First-principles data

- AgPtAsS2 in Cmc21, (130) surface: RPBE adsorption energy of C by RPBE 2.93 eV, adsorption energy of CH3 by RPBE 0.48 eV, adsorption energy of C less that of CH3 by RPBE 2.45 eV
- Hf₅Ir₃ in No. 193: r2SCAN bulk modulus 171 GPa
- Na8Tl7Ni8FeF48 in P312: HSE06 (remark: the magnetic order is undecided) largest atomic moment 4.14 μB, magnetisation 0.03 T, lead of parallel spins over the best other order 0.0 meV per magnetic atom
- ordered GeTe₀.₅Se₀.₅ in No. 160: HSE06+D3 energy of formation -0.1 eV per atom
- Mo₄N₃ in No. 44, F interstitial defect (Fᵢ): r2SCAN change of the cell's net moment with one F atom added 0.00 μB
- Be₃₅RhO₃₆ in No. 156: r2SCAN shear modulus 151 GPa, Young's modulus 368 GPa
- Ba₂Ni₃ in No. 164: r2SCAN+rVV10 (remark: the magnetic order is undecided) net moment 0.1 μB per atom
- Co7Pt in Fm-3m, (110) surface: r2SCAN surface energy 2.4 J/m²
- CrTiSbO6 in P42nm: HSE06 computed least direct gap 3.42 eV, density 5.53 g/cm³, energy above competing phases 12 meV/atom
- Sn2P2Se6 in P21/c: r2SCAN+rVV10 energy of formation -0.3 eV per atom
- α-GaGeTe, (0001)-oriented surface: r2SCAN+rVV10 surface energy 0.1 J/m²
- Fe5Ge2B in I4/mcm: r2SCAN density 7.96 g/cm³, energy above competing phases 115 meV/atom, cohesive energy 4.67 eV/atom, states at Fermi level 0.65 per eV per atom
- Zr6CoGa2 in P-62m: r2SCAN volume 20 Å³ per atom
- Ti₆Sn₂P in No. 189: r2SCAN energy of formation -0.7 eV per atom
- anatase TiO2 in I41/amd: evGW0 computed band gap 4.1 eV [experiment: band gap 3.2 eV (anatase)]
- TiV2O7 in Pa-3, neutral V vacancy: r2SCAN+U change of the net moment by a vacancy 1 μB
- V6MnGe in Pmna: r2SCAN bulk modulus 175 GPa
- CdI2-type NiO₂, Cu dopant on a Ni site (Cu(Ni)): r2SCAN+rVV10, against HSE06's band edges defect's donor level, below the conduction-band bottom 1.51 eV, defect's acceptor level, above the valence-band top 1.57 eV, defect's deepest level, from the nearer band edge 0.97 eV, peak of the defect's emission 1.33 eV, defect's classical barrier to capture 2.40 eV
- ZnZrF₆ in No. 148: HSE06 computed least direct gap 8.67 eV
- dolomite-type CaSn(BO₃)₂: HSE06 computed least direct gap 6.29 eV, computed band gap with spin-orbit coupling 5.91 eV, density 4.16 g/cm³, energy above competing phases -13 meV/atom [experiment: density 4.22 g/cm³ (nordenskioldine, dolomite type, calculated from cell, X-ray)]
- tetradymite-type Hf₂PTe₂: r2SCAN+D4 density 8.53 g/cm³, energy above competing phases -4 meV/atom, states at Fermi level 0.29 per eV per atom
- Zr8O3N in C2/m: r2SCAN volume 16 Å³ per atom
- LaHSiO₃ in No. 190: r2SCAN+U, at the ground state's structure estimated depth of Ce³⁺'s 5d level below the conduction band 0.56 eV
- Pt₃Ge₄IrSe₄ in No. 1, neutral missing Se atom (V(Se)): r2SCAN+rVV10 change of the net moment by a vacancy 0.00 μB